First-principles data

[r²SCAN] In dangling bond (backed by two P and one O) with added OH near the interface of Al2O3 on In-terminated InP(001), in the InP layer, 0.3 Å from its lower cation-terminated (001) boundary with Al2O3 (interface 2) (remark: one site in one model; shallow levels aren't counted; a lower structure may be missing; the passivant also bonds to other atoms): stable charge across the gap of InP = 0.00 e